{"compound": "gas-phase dissociation ZnMe2(NH3) → ZnMe(NH3) + CH3", "method": "ωB97M-V//ωB97X-D3(BJ)", "remark": "not checked against measurements", "bond dissociation energy at 0 K [eV]": 3.21}